compound & symmetry & system & theory & remark & result \\
\hline
NbSi$_{2}$ & #180 & vacancy-assisted manganese migration, Nb-site substitutional–vacancy pair, vacancy also on the Nb site & DFT (r2SCAN) & - & Bader charge on Mn at the saddle point 0.44 e; transition-state manganese magnetic moment 2.55 μ_B; V$_{rel}$ (saddle point) -2.5 Å^3; d$_{min}$(Mn-Si) at the TS 2.43 Å; d$_{min}$(Mn-Nb) at the TS 3.14 Å \\
MoSi$_{2}$ (C11b), (103)[010] symmetric tilt GB, Al on Mo site & - & replacing Mo at the most open boundary site, coverage of one solute atom per 0.99 nm² & DFT (r2SCAN) & not checked against measurements & segregation energy E$_{seg}$ (zero: solute substituting in bulk MoSi$_{2}$, negative: bound) -0.52 eV \\
second transition state in the aqueous cleavage of the Ge-O bond of Ge(GeH3)3-OH (a cluster model of germanium) by OH⁻ & - & 3 further explicit waters, etchant at 1 mol/L, associative path; at this point: Ge-O breaks and H transfer & ωB97M-V/SMD//B3LYP-D4 & - & Wiberg bond order (WBO) of the germanium–oxygen bond to the leaving group 0.09; IAO charge on the central Ge atom 0.46 e; IAO charge on the leaving O -0.84 e \\
Ga-Zn-O in the amorphous phase (Ga:Zn at. ratio 2:1) & - & O atom (bonded to 2 Ga and 1 Zn; 3.51 Å from the defect) at interstitial H (charge +1; as a hydroxyl; nearest metals Zn at 2.3 Å, Ga at 2.4 Å, Ga at 2.9 Å, Zn at 3.0 Å and Ga at 3.1 Å) & HSE06 on r2SCAN geometries & such values missed their lab check; a learned potential made the glass; includes a lasting rearrangement of the glass & ¹⁷O quadrupolar coupling constant C_Q 5.56 MHz \\
SiH2I2 adsorbed on Ni-terminated δ-Ni2Si(100) (axes b < a < c) precovered with 22.9 Ni per nm² & - & 1.05 nm² cell & optB88-vdW//rev-vdW-DF2 & the same calculation in rev-vdW-DF2 missed its lab check on clean surfaces; it may split as it lands & adsorption energy (negative values indicate binding) -1.60 eV \\
hybrid organosilica glass (SiCOH) with CH$_{2}$ substituted for one in four bridging oxygens (simulation cell Si$_{32}$C$_{16}$O$_{48}$H$_{32}$) & - & reaction Si-C + H2S → Si-SH + H-C of one molecule with one Si-C bond, pre-reaction complex at one 1.85 Å Si–C bond chosen for a low-energy transition state, attacked Si bonded to 2 O and 2 C, leaving C bonded to 2 H and 2 Si at 106°, 111° and 114° to that bond & r2SCAN+rVV10 & the glass is a bond-switching model & partial charge of the attacked silicon from Bader analysis 3.03 e; Bader charge of the leaving carbon -1.47 e; Bader charge on the S atom of the molecule 0.03 e; AIM charge on the hydrogen atom being transferred 0.00 e \\
amorphous In-Ga-Zn-O (In:Ga:Zn = 2:3:1) & - & Ga atom (bonded to 4 O; 3.70 Å from the defect) at interstitial H (charge +1; as a hydroxyl; nearest metals Ga at 2.5 Å, In at 2.7 Å, In at 2.9 Å, Zn at 3.1 Å and Ga at 3.1 Å) & DFT (r2SCAN) & such values missed their lab check; a learned potential made the glass & gallium-71 quadrupolar coupling C_Q -13.5 MHz; EFG asymmetry parameter η 0.25 \\
Cl + Pt(CH$_{3}$)$_{2}$(CO)$_{2}$ → HCl + Pt(CH$_{2}$)(CH$_{3}$)(CO)$_{2}$ (abstraction, gas phase) & - & - & ωB97X-D3(BJ) & - & Pt Hirshfeld charge (first product) 0.25 e; d(Cl–H) of the new bond in the second product 1.28 Å; Mayer bond order of the new Cl-H bond in the second product 0.99; Hirshfeld charge of the chlorine atom in the second product -0.13 e \\
interstitial H near the Al$_{2}$O$_{3}$/In-terminated InAs(001) interface & - & 1.0 Å into the InAs from interface 2, the lower cation-terminated (001) face of InAs against Al2O3, bonded to 1 O at charge +1, bonded to 1 In at charge -1, Fermi level at the VBM of InAs, against H2 molecules & hybrid DFT (HSE06) & one site in one model; not converged with the cell's size; its depth differs with its charge; not checked against measurements & defect formation energy E$_{f}$ for q = -1 1.53 eV \\
interstitial oxygen close to the interface of SiO$_{2}$ with the (11$\bar{2}$0) face of 4H-SiC & - & 1.4 Å into the 4H-SiC from interface 1, bonded to 2 Si at charge +2, bonded to 3 Si at charge -2 & hybrid DFT (HSE06) & one site in one model; one charge is only metastable; includes a wider rearrangement of the stack; the defect moves or rebonds away from this site; this method missed its lab check; includes rebonding & ΔQ between the relaxed geometries of charge states 0 and -2 6.5 amu^½ Å \\
α-cristobalite SiO$_{2}$(101) slab bearing 4.9 single silanols (≡Si-OH) per square nanometer of surface & - & loss peak (mostly the O-H stretch of weakly hydrogen-bonded OH bonded to Si; the higher in wavenumber of 2 such) in the infrared difference spectrum (after less before, reacting groups only, field normal to the surface, 20 cm-1 line width) of the step O-H* + Ir(EtCp)(cod) → O-Ir(cod)* + EtCpH (cod = 1,5-cyclooctadiene), supercell cross-section 1.6 nm² & r2SCAN+rVV10 & not checked against measurements; the product may have lower forms & magnitude of the negative IR difference peak per cell, as the intensity of one line of equal height 8.9 km/mol \\
4H-SiC & P63mc & S on C's site next to a vacancy of C, on the hexagonal site of C and the quasi-cubic site of C, net spin 1 μB at charge +3 and 0 μB at charge +2 & HISS & the pair isn't bound at some charges; this method missed its lab check & (+3/+2) charge transition level above the VBM 0.89 eV; (+3/+2) charge transition level below the CBM 2.79 eV \\
adsorbed Ru monomer on Si(100)-(2×1) with one H at each end of every surface dimer & - & incl. any reaction with the surface & HSE06+D3(BJ)//r2SCAN+rVV10 & the same calculation in r2SCAN+rVV10 missed its lab check; an atom lies within the surface; it reacts with the surface, and a lower structure may well be missing & adatom adsorption energy vs. free atom, sign chosen so that positive means bound 4.68 eV \\
wurtzite GaN & P63mc & Cr on Ga's site, charge -1, spin 2, about C3v symmetry, nucleus: Cr with 4 N at 2.02 to 2.10 Å, part of the defect and with the most spin & hybrid DFT (HSE06) & transition-metal guests' couplings missed their lab check; the orbital term is left out, and may be large & A$_{iso}$(⁵³Cr) 22.1 MHz; anisotropic hyperfine constant b of ⁵³Cr (A∥ = a + 2b) 6.67 MHz \\
SiH2I adsorbed on Si-terminated MnP-type RhSi(011) (axes b < a < c) precovered with 12.6 Si per nm² & - & 1.58 nm² cell & r2SCAN+rVV10//rev-vdW-DF2 & the same calculation in rev-vdW-DF2 missed its lab check on clean surfaces; the search may have missed a lower arrangement of the layer & ΔE$_{f}$ (vs. SiH$_{4}$(g), HI(g), H$_{2}$(g)) -1.66 eV; change in adsorption energy relative to the clean surface (positive = weaker binding) 0.82 eV \\
monoclinic HfO$_{2}$ & - & carbon incorporated on the oxygen sublattice adjacent to lanthanum incorporated on the hafnium sublattice, O site surrounded by 3 Hf atoms averaging 2.08 Å away, m$_{tot}$(q = +2) = 1 μB, m$_{tot}$(q = +1) = 2 μB, q = +2 not in its ground-state configuration & HSE06 + one-dimensional multiphonon theory & it has rearranged away from the named sites; one charge is never the lowest (negative U); other routes probably dominate; such values missed their lab check badly, and real capture can be far faster & direct MPE electron capture cross section at 300 K (initial charge +2) 2e-19 cm²; direct MPE electron capture cross section at 150 K (initial charge +2) 1.4e-20 cm²; direct MPE electron capture cross section at 450 K (initial charge +2) 2.2e-18 cm²; direct multiphonon rate coefficient for electron capture at T = 300 K into the defect with initial charge q = +2 1.8e-12 cm³/s; local Arrhenius activation energy of the electron-capture cross-section σ$_{n}$ at about 300 K, trap charge +2 before capture 0.14 eV \\
bare, unpassivated (100) TiN & - & N atom (in C6H14N; bonded to 2 C, and to Ti of the surface) of the adsorbed product of the step SiH3* → SiH2* + H* (earlier: SiH3(NiPr2) dissociates at its bond to NiPr2), adsorbed at an areal density of 0.86/nm² & r2SCAN on r2SCAN+rVV10 geometries & the product may have lower forms & ground-state Bader charge of N -1.20 e; final-state Bader charge of N, including the core-hole charge -1.17 e; gain in QTAIM electron population of the adsorbate due to the core hole (exaggerates the charge transfer) 0.56 \\
La$_{2}$Hf$_{2}$O$_{7}$ with an amorphous structure & - & reaction Hf-O + HF → Hf-F + H-O of one molecule with one Hf-O bond, lowest value found among bonds of this type & r2SCAN+rVV10 & this method missed its lab check on reaction energies; a learned potential made the glass; the search is unsure in glasses with a metal; may be too high, as the bonds picked for it gave no value; the attacked bond doesn't fully break & energy change on reaction, starting from the free gas and the gas-free glass (negative when favoured) -1.66 eV \\
parallel-stacked bilayer GaSe (AbbA AbbA) & - & at 4 GPa vertical pressure, sites listed from the bottom up, capitals for anions & rev-vdW-DF2 & not checked against measurements; sensitive to the choice of valence shells & relative energy (enthalpy) with respect to AbbA BccB stacking 266.10 meV per unit cell; interlayer distance between facing atomic planes 3.394 Å \\
amorphous In-Ga-Zn-O (In:Ga:Zn = 2:1:1) & - & In atom (bonded to 6 O; 3.89 Å from the defect) at an O vacancy with one H 2.6 Å away (charge -1; as H on metal; the missing O was bonded to 2 In and 2 Zn; the metals nearest to the vacant site are Zn at 1.6 Å, In at 1.9 Å, In at 2.1 Å, Zn at 2.5 Å and Zn at 3.5 Å) & LAK on r2SCAN geometries & such values missed their lab check, which had only other elements; a learned potential made the glass; metals trap two of the electrons, and in HSE06 such forms are almost never as stable as charge +1 & ¹¹⁵In quadrupolar coupling constant C_Q 243 MHz \\
Y-for-Mo substitution in amorphous Mo$_{2}$C & - & averaged over sites & PBEsol on r2SCAN geometries & not checked against measurements; a learned potential made the glass & ΔE$_{sub}$, reference: bulk Y, bulk Mo 0.86 eV \\
rutile (TiO$_{2}$) & - & vanadium incorporated on the titanium sublattice, charge -1, spin 1, about D2h symmetry, nucleus: O with 2 Ti at 1.91 to 1.93 Å and 1 V at 2.00 Å, 2.0 Å from the atom with the most spin, mean of 2 alike & DD-PBE0 on HSE06 geometries & - & isotropic ¹⁷O hyperfine constant A$_{iso}$ 2.80 MHz; anisotropic ¹⁷O hyperfine coupling constant b (A∥ = a + 2b) 1.07 MHz; oxygen-17 quadrupole coupling constant (QCC) -1.50 MHz; atomic spin population (Voronoi partitioning) 0.005 electrons \\
gas-phase ion-pair formation e⁻ + HfBr(NMe2)3 → HfBr(NMe2)2⁻ + NMe2⁺ (rearranged) + e⁻ & - & - & r2SCAN-D4//ωB97X-D3(BJ) & not checked against measurements & thermochemical reaction threshold ΔE(0 K) 9.65 eV \\
Zr solute at the Σ9 (111)/($\bar{1}$$\bar{1}$5)[1$\bar{1}$0] asymmetric tilt GB in fcc Cu & - & solute swapped for a Cu atom 3.2 Å from the plane of the boundary, one per 1.00 nm² of boundary area & DFT (r2SCAN) & this method missed its lab check & E$_{seg}$ relative to a substitutional site in bulk Cu (negative if bound) -0.58 eV \\